We ran HSE06 on a substitutional nitrogen impurity at the oxygen site in trigonal LiNbO3 and found that its nearest-neighbour distance dNN of N (neighbour: O), charge +5 is 1.23 Å, its N off-site displacement, q = +5 is 1.50 Å, its nearest-neighbour distance dNN of N (neighbour: O), charge +4 is 1.33 Å, its N off-site displacement, q = +4 is 1.55 Å, its nearest-neighbour distance dNN of N (neighbour: Nb), charge -1 is 1.82 Å and its N off-site displacement, q = -1 is 0.06 Å.
We ran DD-RSH-CAM on a substitutional nitrogen impurity at the oxygen site in baddeleyite (ZrO2) (Wyckoff position 4e, coordinated by 3 Zr and 1 O at an average distance of 2.21 Å) and found that its nearest-neighbour distance dNN of N (neighbour: O), charge +5 is 1.23 Å, its N off-site displacement, q = +5 is 1.14 Å, its nearest-neighbour distance dNN of N (neighbour: O), charge +4 is 1.30 Å, its N off-site displacement, q = +4 is 1.02 Å, its nearest-neighbour distance dNN of N (neighbour: O), charge +3 is 1.24 Å and its N off-site displacement, q = +3 is 0.90 Å.
We ran HSE06 on a substitutional nitrogen impurity at the oxygen site in alpha-quartz GeO2 (remark: this charge state isn't settled) and found that its nearest-neighbour distance dNN of N (neighbour: O), charge +5 is 1.06 Å, its N off-site displacement, q = +5 is 0.84 Å, its nearest-neighbour distance dNN of N (neighbour: O), charge +4 is 1.14 Å, its N off-site displacement, q = +4 is 0.84 Å, its nearest-neighbour distance dNN of N (neighbour: Ge), charge 0 is 1.83 Å and its N off-site displacement, q = 0 is 0.16 Å.
We ran r2SCAN on a substitutional nitrogen impurity at the oxygen site in baddeleyite-type HfO2 (Wyckoff position 4e, coordinated by 3 Hf and 1 O at an average distance of 2.19 Å) (remark: this charge state isn't settled) and found that its nearest-neighbour distance dNN of N (neighbour: O), charge +3 is 1.28 Å and its N off-site displacement, q = +3 is 0.87 Å.
We ran r2SCAN on a substitutional nitrogen impurity at the oxygen site in ordered Hf0.5Zr0.5O2 (space group Cmmm) (site 4g, first coordination shell of 1 Hf and 2 Zr, d_avg = 2.10 Å) and found that its nearest-neighbour distance dNN of N (neighbour: O), charge +5 is 1.27 Å and its N off-site displacement, q = +5 is 1.95 Å.